DFT results

B4 In1 N2 P3 [R3m] by GFN1-xTB (tight binding) => electronic DOS in a window of about ±0.2 eV centered on the Fermi energy 0.113 states/eV per atom
Cu1 N2 Na5 [I4/mmm], uniaxially strained by -0.5% along [001] by WC => electronic DOS in a window of about ±0.2 eV centered on the Fermi energy 0.419 states/eV per atom, energy relative to the unstrained structure 0.205 meV per atom, tension-positive uniaxial stress -0.583 GPa
Mn5Au3 [P4/mmm] by MS1 (remark: not the ground state) => electronic DOS in a window of about ±0.2 eV centered on the Fermi energy 0.514 states/eV per atom, DOS spin polarization near EF -33.27 %, maximum local spin moment 4.055 μ_B
rock-salt HgSe [Fm-3m] by DFT-HSE06 => electronic DOS in a window of about ±0.2 eV centered on the Fermi energy 0.428 states/eV per atom, Fermi velocity averaged over the Fermi surface 6.123 10⁵ m/s
Hg1 Mn1 Zn3 Zr1 [R3m] by DFT-r2SCAN => electronic DOS in a window of about ±0.2 eV centered on the Fermi energy 0.578 states/eV per atom, DOS spin polarization near EF -23.86 %, maximum local spin moment 3.810 μ_B
Ge1 Hf1 Ni1 Si1 [P4/nmm] by r²SCAN+rVV10 => electronic DOS in a window of about ±0.2 eV centered on the Fermi energy 0.506 states/eV per atom
Au2 Cu1 In4 [R-3m] by DFT-HSE06 => electronic DOS in a window of about ±0.2 eV centered on the Fermi energy 0.344 states/eV per atom
Al7 Ti1 [Fm-3m], under biaxial strain of +1% in the (001) plane by OFR2 => electronic DOS in a window of about ±0.2 eV centered on the Fermi energy 0.640 states/eV per atom, energy relative to the unstrained structure 1.308 meV per atom, mean biaxial stress (tension positive) 1.473 GPa
In3 Se4 [R-3m], 4 GPa by optB86b-vdW => electronic DOS in a window of about ±0.2 eV centered on the Fermi energy 0.164 states/eV per atom
B4 Mo1 Ti3 [R-3m], in the Ti3CrB4 lattice by DFT-PBEsol => electronic DOS in a window of about ±0.2 eV centered on the Fermi energy 0.363 states/eV per atom
Cu6 Ti1 Y2 [P6/mmm] by HISS => electronic DOS in a window of about ±0.2 eV centered on the Fermi energy 0.582 states/eV per atom
C1 Ga1 Ir3 [Pm-3m] by DFT-PBEsol => electronic DOS in a window of about ±0.2 eV centered on the Fermi energy 0.762 states/eV per atom, Hill shear modulus 47.05 GPa, E_Hill 133.7 GPa, elastic tensor component C11 397.1 GPa, elastic tensor component C12 225.9 GPa, elastic tensor component C44 30.79 GPa
As1 Fe1 Mn2 [F-43m], (110) plane strained biaxially by +3%, remaining dimensions unchanged by DFT-PBEsol (remark: doubtful) => electronic DOS in a window of about ±0.2 eV centered on the Fermi energy 0.781 states/eV per atom, Fermi velocity averaged over the Fermi surface 1.636 10⁵ m/s, DOS spin polarization near EF 96.24 %, maximum local spin moment 2.739 μ_B, magnetocrystalline anisotropy energy E_MCA (positive favors an easy axis) 0.006 meV per atom, MAE per unit volume (positive for easy-axis anisotropy) 0.077 MJ/m³
Au1 In3 Zr2 [R-3m], in the Zr2AuAl3 lattice by DFT-r2SCAN => electronic DOS in a window of about ±0.2 eV centered on the Fermi energy 0.379 states/eV per atom
FeCo3 [Pm-3m], on the lattice of TiCo3 by PBEsol+SOC => electronic DOS in a window of about ±0.2 eV centered on the Fermi energy 1.071 states/eV per atom, maximum local spin moment 2.600 μ_B, largest absolute orbital contribution to an atom's magnetic moment 0.083 μ_B
Cu1 Pt1 Sc3 [P2/m] by DFT (LDA) => electronic DOS in a window of about ±0.2 eV centered on the Fermi energy 0.996 states/eV per atom
C2 N2 Ti1 V3 [P-6m2] by DFT-r2SCAN => electronic DOS in a window of about ±0.2 eV centered on the Fermi energy 0.431 states/eV per atom, DOS spin polarization near EF 18.54 %, maximum local spin moment 0.805 μ_B
Mn3 Ni2 Pd3 Pt2 [P4mm] by DFT-r2SCAN (remark: doubtful) => electronic DOS in a window of about ±0.2 eV centered on the Fermi energy 0.684 states/eV per atom
Ga2 La1 [P6/mmm] by MS2 => electronic DOS in a window of about ±0.2 eV centered on the Fermi energy 0.528 states/eV per atom, Fermi velocity averaged over the Fermi surface 4.827 10⁵ m/s
CsTmO2 [R-3m] by OFR2 => electronic DOS in a window of about ±0.2 eV centered on the Fermi energy 1.349 states/eV per atom, Fermi velocity averaged over the Fermi surface 0.210 10⁵ m/s, DOS spin polarization near EF -100 %, maximum local spin moment 1.816 μ_B
beta-Cr2N [P-31m], at 16 GPa by DFT-r2SCAN => electronic DOS in a window of about ±0.2 eV centered on the Fermi energy 0.997 states/eV per atom
Os3 Pd4 [C2/m] by BEEF-vdW => electronic DOS in a window of about ±0.2 eV centered on the Fermi energy 1.103 states/eV per atom
Ni1 Ru2 Si2 Sn1 [P4/mmm], in the Ru2NiGeSi2 lattice by DFT-PBEsol => electronic DOS in a window of about ±0.2 eV centered on the Fermi energy 0.380 states/eV per atom, Voigt-Reuss-Hill Poisson ratio ν_VRH 0.363, longitudinal sound speed in the polycrystalline material 6.608 km/s, aggregate shear-wave velocity VS 3.064 km/s, ΘD (elastic) 445.1 K
Cu2 Ge1 Sb2 Si1 Ti2 [P-4m2], in the Zr2Cu2GeSiSb2 lattice by DFT-HSE06 => electronic DOS in a window of about ±0.2 eV centered on the Fermi energy 0.234 states/eV per atom
Ti3TeSe [Cmcm] by r²SCAN+D3(BJ) (remark: doubtful) => electronic DOS in a window of about ±0.2 eV centered on the Fermi energy 0.621 states/eV per atom
C1 Mo1 Nb2 [Cmcm], in the MoCr2C lattice by DFT (LDA) => electronic DOS in a window of about ±0.2 eV centered on the Fermi energy 0.441 states/eV per atom
Cd2 Ga3 Zn3 [R32], under biaxial strain of +3% in the (0001) plane by DFT-HSE06 (remark: doubtful) => electronic DOS in a window of about ±0.2 eV centered on the Fermi energy 0.255 states/eV per atom
As4 W5 [I4/m] by DFT-r2SCAN => electronic DOS in a window of about ±0.2 eV centered on the Fermi energy 0.366 states/eV per atom
In4 Ni3 Sn1 [P4mm] by DFT-PBEsol (remark: doubtful) => electronic DOS in a window of about ±0.2 eV centered on the Fermi energy 0.479 states/eV per atom
GaCoF6 [R-3] by DFT-PBEsol (remark: doubtful: the average over energy may be far from the value at the Fermi level itself, and can even change the other way) => electronic DOS in a window of about ±0.2 eV centered on the Fermi energy 0.750 states/eV per atom
TiMoCo6 [P-6m2], -1% biaxial strain in the (0001) plane by SCAN => electronic DOS in a window of about ±0.2 eV centered on the Fermi energy 0.726 states/eV per atom
Ge2 Sc1 [Cmcm], +2.25% [100]/[001] shear strain by v2-sregTM => electronic DOS in a window of about ±0.2 eV centered on the Fermi energy 0.395 states/eV per atom